Computed values

DFT-r2SCAN predicts that hexagonal osmium (Os) (space group P6_3/mmc, hexagonal) has a ρ_a(300 K) of 8.5 micro-ohm cm and a c-axis resistivity at 300 K of 5.7 micro-ohm cm. Measurements on it find a resistivity of 9.09 μΩ cm (273 K, electrical conductivity) and a resistivity of 9.52 μΩ cm (hexagonal). HSE06 with spin–orbit coupling predicts that tetragonal BeSiSb2 (space group I-42d, tetragonal) has an intrinsic carrier concentration at 600 K of 2.3e+16 cm⁻³ and an intrinsic carrier concentration at 900 K of 5.1e+17 cm⁻³.